La2ScZn (1 1 0) (space group P4mm, No. 99), film thickness 10.0 Å by HSE06 -> density of states within about 0.2 eV of the Fermi level 0.895 states/eV per atom